Simulation summary

When Ca2RhBi2 in C2/m is calculated with r2SCAN+rVV10, the CIELAB lightness L* is 69, the CIELAB a* is -1, the CIE 1976 b* coordinate is 2 and the CIELAB chroma is 2.
We ran hybrid DFT (HSE06) on K$_{4}$Ru(NO$_{2}$)$_{6}$ in #148 and found that its computed bandgap is 4.05 eV.
We ran DFT (r2SCAN) on Ba$_{3}$NiC$_{4}$ (barium nickel carbide) in #12 and found that its elastic tensor component C$_{44}$ is 22.8 GPa, its elastic tensor component C$_{55}$ is 28.7 GPa, its elastic tensor component C$_{66}$ is 9.9 GPa, its elastic tensor component C$_{15}$ is -23.2 GPa, its elastic tensor component C$_{25}$ is 12.6 GPa and its elastic tensor component C$_{35}$ is 10.7 GPa.
When Ni$_{2}$VTeSe$_{2}$ in #11 is calculated with r2SCAN+rVV10, the elastic tensor component C$_{44}$ is 39.6 GPa, the elastic tensor component C$_{55}$ is 20.9 GPa, the elastic tensor component C$_{66}$ is 18.5 GPa, the elastic tensor component C$_{15}$ is 4.8 GPa, the elastic tensor component C$_{25}$ is 4.9 GPa and the elastic tensor component C$_{35}$ is 26.5 GPa.
When intermetallic TaNbZn in #65 is calculated with DFT (r2SCAN), the D(E$_{F}$) with spin-orbit interaction is 0.54 per eV per atom and the SOC-corrected cohesive energy is 5.15 eV per atom.
When CaCo$_{2}$Si$_{2}$ (calcium cobalt silicide) in #139 is calculated with DFT (r2SCAN), the bulk modulus B is 120 GPa.
We ran DFT (r2SCAN) on Sr2Ni3AuSb4 in P-4m2 and found that its R at λ = 450 nm is 37 %, its R at λ = 550 nm is 36 %, its R at λ = 633 nm is 41 % and its R at λ = 650 nm is 44 %.
We ran DFT (r2SCAN) on intermetallic Ti$_{5}$MnAl$_{2}$ in #139 and found that its average volume per atom is 15.8 A^3/atom.
When Ba$_{3}$Rh$_{4}$Sb$_{4}$ (barium rhodium antimonide) in #71 is calculated with r2SCAN+rVV10, the ρλ along the worst axis is 83.3 ×10⁻¹⁶ Ω m² and the spin polarisation of the current is 24 %.
When intermetallic NbRuIrPt in #47 is calculated with DFT (r2SCAN), the elastic tensor component C$_{44}$ is 221 GPa, the elastic tensor component C$_{55}$ is 231 GPa and the elastic tensor component C$_{66}$ is 241 GPa.
When LaFeGeSi in #11 is calculated with DFT (r2SCAN), the density of states at the Fermi energy is 0.38 per eV per atom.
When intermetallic Zr$_{6}$Cu$_{7}$Zn$_{16}$ in #225 is calculated with DFT (r2SCAN), the heat of formation is -0.28 eV per atom.
We ran r2SCAN+rVV10 on Y6ScSe8 in Fm-3m and found that its partial DOS of Y 4d states at E$_{F}$ per eV and Y atom is 0.62, its partial DOS of Sc 3d states at E$_{F}$ per eV and Sc atom is 1.33 and its partial DOS of Se 4p states at E$_{F}$ per eV and Se atom is 0.067.
When Rb$_{3}$Tl$_{3}$CrBr$_{8}$ (rubidium thallium chromium bromide) in #12 is calculated with r2SCAN+U+rVV10, the avg. Bader vol. (Rb) is 28.6 Å3, the avg. Bader vol. (Tl) is 33.6 Å3, the avg. Bader vol. (Cr) is 13.3 Å3 and the avg. Bader vol. (Br) is 40.5 Å3.
When Tl$_{2}$CaCl$_{4}$ (thallium calcium chloride) in #61 is calculated with r2SCAN+rVV10, the EFG V$_{zz}$ (Tl) is 1.94 ×10²¹ V/m², the η$_{Q}$(Tl) is 0.62, the EFG V$_{zz}$ (Ca) is 0.69 ×10²¹ V/m², the η$_{Q}$(Ca) is 0.30, the Ca quadrupolar coupling magnitude is 0.676 MHz and the position of the highest-frequency peak in the calcium NQR spectrum is 0.143 MHz.
We ran DFT (r2SCAN) on CaLaS$_{2}$ (calcium lanthanum sulfide) in #123 and found that its real part of the dielectric function at 633 nm is 1.0 and its optical dielectric constant (imaginary part, 633 nm) is 1.5.
We ran DFT (r2SCAN) on Ca$_{3}$FeN$_{3}$ (calcium iron nitride) in #63 and found that its effective mass of electrons is 4.00 m_e.
When Rb$_{4}$HBr$_{2}$Cl in #10 is calculated with r2SCAN+rVV10, the Cl 3p electron count per atom (filled states) is 5.8 and the occupied Cl 3p band centre relative to the VBM is -2.57 eV.
When CsCuPuCl6 in C2 is calculated with r2SCAN+rVV10, the average volume per atom is 32.5 A^3/atom.
We ran DFT (r2SCAN) on intermetallic NdNiSn in #62 (remark: metallic, and in good metals electrons carry most of the heat) and found that its Wiedemann–Franz electronic thermal conductivity at room temperature is 9.4 W/mK, its Pugh ratio (K/G) is 2.42, its P-wave velocity V$_{P}$ is 4.00 km/s, its transverse acoustic velocity is 2.06 km/s, its mean sound velocity v$_{m}$ is 2.31 km/s, its θ$_{Debye}$ is 247 K and its theoretical minimum κ$_{L}$ is 0.58 W/mK.
We ran DFT (r2SCAN) on MoFe$_{11}$C$_{4}$ (molybdenum iron carbide) in #1 and found that its Mo 4d electron count per atom (filled states) is 5.3, its E$_{F}$-referenced center of mass of the occupied Mo 4d partial DOS is -3.51 eV, its Fe 3d electron count per atom (filled states) is 6.6, its E$_{F}$-referenced center of mass of the occupied Fe 3d partial DOS is -2.89 eV, its C 2p electron count per atom (filled states) is 3.5 and its E$_{F}$-referenced center of mass of the occupied C 2p partial DOS is -5.48 eV.
We ran DFT (r2SCAN) on Cr$_{2}$B (chromium boride) in #62 and found that its mean net atomic charge of Cr from Bader analysis is 0.61 e and its mean net atomic charge of B from Bader analysis is -1.21 e.
We ran r2SCAN+rVV10 on Y$_{3}$GeTe$_{2}$ in #12 and found that its ω$_{p}$ is 3.58 eV, its root mean square (RMS) electron velocity on the Fermi surface is 6.46 ×10⁵ m/s, its resistivity–mean free path product (ρλ) is 25.5 ×10⁻¹⁶ Ω m², its ω$_{p}$,min is 3.18 eV, its largest principal value of ω$_{p}$ is 3.83 eV and its product of resistivity and electron mean free path along the most favourable axis is 22.8 ×10⁻¹⁶ Ω m².
When RhNpO$_{4}$ (rhodium neptunium oxide) in #109 is calculated with r2SCAN+U, the Rh 4d electron count per atom (filled states) is 7.2, the occupied Rh 4d band centre relative to the VBM is -2.42 eV, the Np 6d electron count per atom (filled states) is 1.5, the occupied Np 6d band centre relative to the VBM is -4.75 eV, the Np 5f electron count per atom (filled states) is 3.7 and the occupied Np 5f band centre relative to the VBM is -1.65 eV.